We ran r²SCAN + Landauer transport on the bcc Mo(110) / about 7 Å of melt-quenched MoO2 / fcc Cu(111) junction (mean of 3 small samples, listed from the bottom up, matched at 11:14 surface cells, strained by up to 1.7%, each crystal's close-packed rows turned from the last one's by 4°) (remark: this method missed its lab check on sharp joins of pure metals; a learned potential made the glass; the film has reacted with the leads) and found that its areal resistance is 7.75 fΩ m².

When the Ir-Ir contact between fcc (111) faces with interfacial S at 3.5 at/nm² (listed from the bottom up, close-packed rows parallel, the two leads twinned) is calculated with r²SCAN + Landauer transport (remark: this method missed its lab check on sharp joins of pure metals; an idealized interface), the areal resistance is 0.493 fΩ m², the electron reflection coefficient R (mean) is 48.3 % and the area-normalised Landauer conductance, G/A is 0.9798 ×10¹⁵ S/m².

When the Si-terminated fluorite NiSi₂(111)/O/Si-terminated fluorite NiSi₂(111) junction with 14.3 O atoms/nm² (listed from the bottom up, close-packed rows parallel, the two leads aligned) is calculated with LAK + Landauer transport (remark: the same calculation in r2SCAN missed its lab check on sharp joins of pure metals; an idealized interface; a lower structure may exist), the areal resistance is 9.62 fΩ m², the electron reflection coefficient R (mean) is 84.1 % and the area-normalised Landauer conductance, G/A is 0.08743 ×10¹⁵ S/m².

We ran r²SCAN + Landauer transport on the CsCl-type RuAl(110) / MnP-type NiSi(010) junction (listed from the bottom up, matched at 9:4 surface cells, strained by up to 2%, each crystal's close-packed rows turned from the last one's by 9°) (remark: this method missed its lab check on sharp joins of pure metals; an idealized interface; may not be converged; it has moments that may be an artifact; a lower structure may exist) and found that its areal resistance is 2.23 fΩ m², its average reflection probability for electrons incident from the lower RuAl is 78.8 %, its mean electron reflection probability for incidence from the upper NiSi is 48.2 % and its area-normalised Landauer conductance, G/A is 0.2847 ×10¹⁵ S/m².

We ran LAK + Landauer transport on the junction with 4 atomic layers of bcc Ta(110) sandwiched between two bcc W(110) electrodes (listed from the bottom up, strained by up to 2.7%, close-packed rows parallel) (remark: the same calculation in r2SCAN missed its lab check on sharp joins of pure metals; an idealized interface) and found that its areal resistance is 1.47 fΩ m², its electron reflection coefficient R (mean) is 50.0 % and its area-normalised Landauer conductance, G/A is 0.3396 ×10¹⁵ S/m².

When the Ir(111)/Mo(110)/Ir(111) heterostructure (fcc/bcc/fcc, 7 atomic planes of Mo) (listed from the bottom up, matched at 15:14:15 surface cells, strained by up to 1.4%, each crystal's close-packed rows turned from the last one's by 11° then 11°, the two leads aligned) is calculated with LAK + Landauer transport (remark: the same calculation in r2SCAN missed its lab check on sharp joins of pure metals; an idealized interface), the areal resistance is 1.92 fΩ m², the electron reflection coefficient R (mean) is 78.0 % and the area-normalised Landauer conductance, G/A is 0.4069 ×10¹⁵ S/m².

We ran r²SCAN + Landauer transport on the (213̄2) twin boundary of TaN with the WC structure (remark: this method missed its lab check on pure metals' clean boundaries; sensitive to the cell, as the crystal has few channels) and found that its areal resistance is 121 fΩ m², its electron reflection coefficient R (mean) is 79.4 % and its area-normalised Landauer conductance, G/A is 0.006563 ×10¹⁵ S/m².

When the (112̄4)[11̄00] STGB in hcp Hf is calculated with r²SCAN + Landauer transport (remark: this method missed its lab check; may include another fault beside the boundary; a lower structure may exist; may depend on the cell's size; the boundary is a wide layer), the areal resistance is 3.49 fΩ m², the electron reflection coefficient R (mean) is 66.0 % and the area-normalised Landauer conductance, G/A is 0.1893 ×10¹⁵ S/m².

We ran r²SCAN + Landauer transport on the Σ19 (116)[1-10] symmetric tilt grain boundary in bcc Mo (remark: this method missed its lab check) and found that its areal resistance is 0.856 fΩ m², its electron reflection coefficient R (mean) is 51.4 % and its area-normalised Landauer conductance, G/A is 0.6013 ×10¹⁵ S/m².

When 4 atomic planes of cubic (rock-salt) TiC(001) sandwiched between two fcc Ir(111) electrodes (listed from the bottom up, matched at 16:11:16 surface cells, strained by up to 1.3%, each crystal's close-packed rows turned from the last one's by 4° then 4°, the two leads twinned) is calculated with r²SCAN + Landauer transport (remark: this method missed its lab check on sharp joins of pure metals; an idealized interface; a lower structure may exist), the areal resistance is 2.84 fΩ m², the electron reflection coefficient R (mean) is 84.2 % and the area-normalised Landauer conductance, G/A is 0.2970 ×10¹⁵ S/m².

When the (110) BCC Ta/(111) FCC Cu stack (listed from the bottom up, matched at 10:14 surface cells, strained by up to 1.6%, each crystal's close-packed rows turned from the last one's by 9°) is calculated with LAK + Landauer transport (remark: the same calculation in r2SCAN missed its lab check; an idealized interface), the areal resistance is 1.02 fΩ m², the average electron reflection coefficient, incident from the bottom Ta is 65.6 %, the mean electron reflection probability for incidence from the upper Cu is 49.6 % and the area-normalised Landauer conductance, G/A is 0.5629 ×10¹⁵ S/m².

We ran r²SCAN + Landauer transport on the Σ31 (7-32)[11-2] symmetric tilt grain boundary in CsCl-type NiAl (remark: this method missed its lab check on pure metals' clean boundaries; a lower structure may exist) and found that its areal resistance is 0.534 fΩ m², its electron reflection coefficient R (mean) is 35.3 % and its area-normalised Landauer conductance, G/A is 0.6613 ×10¹⁵ S/m².

When CsCl-type RuAl(110) / 7.9 S atoms nm⁻² / CsCl-type RuAl(110) (listed from the bottom up, close-packed rows parallel) is calculated with r²SCAN + Landauer transport (remark: this method missed its lab check on sharp joins of pure metals; an idealized interface; it has moments that may be an artifact), the areal resistance is 2.94 fΩ m², the electron reflection coefficient R (mean) is 80.0 % and the area-normalised Landauer conductance, G/A is 0.2723 ×10¹⁵ S/m².

We ran PBEsol + Landauer transport on the hcp Ru(0001) / 4 atomic planes of fcc Rh(111) / hcp Ru(0001) junction (listed from the bottom up, strained by up to 0.4%, close-packed rows parallel) (remark: the same calculation in r2SCAN missed its lab check on sharp joins of pure metals; an idealized interface) and found that its areal resistance is 0.282 fΩ m², its electron reflection coefficient R (mean) is 32.1 % and its area-normalised Landauer conductance, G/A is 1.138 ×10¹⁵ S/m².

We ran LAK + Landauer transport on the Σ73 (11 -3 4)[11-2] symmetric tilt grain boundary in bcc W (remark: the same calculation in r2SCAN missed its lab check) and found that its areal resistance is 1.73 fΩ m², its electron reflection coefficient R (mean) is 56.5 % and its area-normalised Landauer conductance, G/A is 0.3276 ×10¹⁵ S/m².

When substitutional Ir on the Al site at the 52.2° Σ75 (3 4̄ 0)/(2 1̄1 10) asymmetric grain boundary in CsCl-type IrAl (lowest arrangement found, 2.98 antisite atoms per nm²) is calculated with PBEsol + Landauer transport (remark: the same calculation in r2SCAN missed its lab check on pure metals' clean boundaries; may not be converged), the areal resistance is 7.79 fΩ m², the electron reflection coefficient R (mean) is 71.7 % and the area-normalised Landauer conductance, G/A is 0.09209 ×10¹⁵ S/m².

When the (10-12)[1-210] symmetric tilt grain boundary in AlB2-type TiB2 is calculated with PBEsol + Landauer transport (remark: the same calculation in r2SCAN missed its lab check on pure metals' clean boundaries), the areal resistance is 3.54 fΩ m², the electron reflection coefficient R (mean) is 52.3 % and the area-normalised Landauer conductance, G/A is 0.1477 ×10¹⁵ S/m².

We ran LAK + Landauer transport on the (101̄2)[12̄10] STGB in hcp Os (remark: the same calculation in r2SCAN missed its lab check) and found that its areal resistance is 0.833 fΩ m², its electron reflection coefficient R (mean) is 54.2 % and its area-normalised Landauer conductance, G/A is 0.6506 ×10¹⁵ S/m².

When the Σ7 (111) twist grain boundary in fcc Al is calculated with r²SCAN + Landauer transport (remark: this method missed its lab check), the areal resistance is 0.286 fΩ m², the electron reflection coefficient R (mean) is 28.6 % and the area-normalised Landauer conductance, G/A is 0.9995 ×10¹⁵ S/m².

When the asymmetric Σ9 [11̄0] (552)//(1̄1̄2) tilt boundary in face-centered cubic rhodium is calculated with PBEsol + Landauer transport (remark: the same calculation in r2SCAN missed its lab check), the areal resistance is 0.420 fΩ m², the average electron reflection coefficient, incident from the (552) grain is 48.5 %, the average electron reflection coefficient, incident from the (1̄1̄2) grain is 49.3 % and the area-normalised Landauer conductance, G/A is 1.165 ×10¹⁵ S/m².

We ran r²SCAN + Landauer transport on the Ti-terminated rock-salt TiN(111) / bcc W(110) junction (listed from the bottom up, matched at 9:10 surface cells, strained by up to 0.9%, close-packed rows parallel) (remark: this method missed its lab check on sharp joins of pure metals; an idealized interface) and found that its areal resistance is 1.77 fΩ m², its average reflection probability for electrons incident from the lower TiN is 72.6 %, its mean electron reflection probability for incidence from the upper W is 55.6 % and its area-normalised Landauer conductance, G/A is 0.3624 ×10¹⁵ S/m².

When the Σ33 (118)[1-10] symmetric tilt grain boundary in fcc Cu is calculated with PBEsol + Landauer transport (remark: the same calculation in r2SCAN missed its lab check; may include another fault beside the boundary; a lower structure may exist; may depend on the cell's size), the areal resistance is 0.109 fΩ m², the electron reflection coefficient R (mean) is 10.9 % and the area-normalised Landauer conductance, G/A is 1.002 ×10¹⁵ S/m².

We ran r²SCAN + Landauer transport on the C54 TiSi₂(001)/TiSi₂(001) interface with 6.8 B atoms/nm² (listed from the bottom up, close-packed rows parallel, with a the shortest axis and c the longest) (remark: this method missed its lab check on sharp joins of pure metals; an idealized interface; a lower structure may exist) and found that its areal resistance is 2.02 fΩ m², its electron reflection coefficient R (mean) is 52.1 % and its area-normalised Landauer conductance, G/A is 0.2578 ×10¹⁵ S/m².

When the rock-salt TaC(001) / hcp Ru(0001) junction (listed from the bottom up, matched at 3:5 surface cells, strained by up to 2.5%, each crystal's close-packed rows turned from the last one's by 14°) is calculated with PBEsol+SOC + Landauer transport (remark: the same calculation in r2SCAN missed its lab check on sharp joins of pure metals; an idealized interface), the areal resistance is 1.10 fΩ m², the average reflection probability for electrons incident from the lower TaC is 45.1 %, the mean electron reflection probability for incidence from the upper Ru is 69.3 % and the area-normalised Landauer conductance, G/A is 0.5182 ×10¹⁵ S/m².

When the asymmetric 56° grain boundary (1 0 2)/(-4 3 -2) in MnP-type NiSi is calculated with PBEsol + Landauer transport (remark: the same calculation in r2SCAN missed its lab check on pure metals' clean boundaries; a lower structure may exist; may not be converged), the areal resistance is 2.46 fΩ m², the average electron reflection coefficient, incident from the (1 0 2) grain is 58.3 %, the average electron reflection coefficient, incident from the (4̄ 3 2̄) grain is 61.1 % and the area-normalised Landauer conductance, G/A is 0.2423 ×10¹⁵ S/m².

We ran r²SCAN + Landauer transport on the asymmetric 50.1° grain boundary (2 -3 0)/(-2 8 -7) (Σ39) in CsCl-type RhAl (remark: this method missed its lab check on pure metals' clean boundaries) and found that its areal resistance is 4.30 fΩ m², its average electron reflection coefficient, incident from the (2 3̄ 0) grain is 64.7 %, its average electron reflection coefficient, incident from the (2̄ 8 7̄) grain is 64.1 % and its area-normalised Landauer conductance, G/A is 0.1498 ×10¹⁵ S/m².

We ran r²SCAN + Landauer transport on the Σ11 (113) twin boundary in B20 CoSi (remark: this method missed its lab check on pure metals' clean boundaries; sensitive to the cell, as the crystal has few channels; may not be converged) and found that its areal resistance is 49.1 fΩ m², its electron reflection coefficient R (mean) is 76.4 % and its area-normalised Landauer conductance, G/A is 0.01555 ×10¹⁵ S/m².

We ran LAK + Landauer transport on the Σ9 (110) twist grain boundary in bcc Ta (remark: the same calculation in r2SCAN missed its lab check; may include another fault beside the boundary) and found that its areal resistance is 1.10 fΩ m², its electron reflection coefficient R (mean) is 64.2 % and its area-normalised Landauer conductance, G/A is 0.5833 ×10¹⁵ S/m².

When a contact between two (110) faces of MoSi₂ in the C11b structure separated by 7.1 carbon atoms per square nanometre (listed from the bottom up, close-packed rows parallel) is calculated with PBEsol + Landauer transport (remark: the same calculation in r2SCAN missed its lab check on sharp joins of pure metals; an idealized interface; sensitive to the cell, as the crystal has few channels; a lower structure may exist), the areal resistance is 7.37 fΩ m², the electron reflection coefficient R (mean) is 47.2 % and the area-normalised Landauer conductance, G/A is 0.06401 ×10¹⁵ S/m².

When the fcc Ir(111) / 7 atomic planes of Ti-terminated rock-salt TiN(111) / fcc Ir(111) junction (listed from the bottom up, matched at 16:13:16 surface cells, strained by up to 0.5%, each crystal's close-packed rows turned from the last one's by 14° then 14°, the two leads twinned) is calculated with LAK + Landauer transport (remark: the same calculation in r2SCAN missed its lab check on sharp joins of pure metals; an idealized interface), the areal resistance is 1.85 fΩ m², the electron reflection coefficient R (mean) is 77.4 % and the area-normalised Landauer conductance, G/A is 0.4182 ×10¹⁵ S/m².

We ran PBEsol + Landauer transport on the Cl-decorated interface (3.3 Cl/nm²) between the Al and Al₂ terminations of θ-CuAl₂(110) (listed from the bottom up, close-packed rows parallel) (remark: the same calculation in r2SCAN missed its lab check on sharp joins of pure metals; an idealized interface; may not be converged; a lower structure may exist) and found that its areal resistance is 1.32 fΩ m², its electron reflection coefficient R (mean) is 54.8 % and its area-normalised Landauer conductance, G/A is 0.4169 ×10¹⁵ S/m².

When the bcc Mo(110) / 7.5 Cl atoms per nm² / CsCl-type NiAl(110) junction (listed from the bottom up, matched at 9:6 surface cells, strained by up to 2.5%, each crystal's close-packed rows turned from the last one's by 16°) is calculated with PBEsol + Landauer transport (remark: the same calculation in r2SCAN missed its lab check on sharp joins of pure metals; an idealized interface), the areal resistance is 2.70 fΩ m², the average electron reflection coefficient, incident from the bottom Mo is 76.0 %, the mean electron reflection probability for incidence from the upper NiAl is 73.8 % and the area-normalised Landauer conductance, G/A is 0.2777 ×10¹⁵ S/m².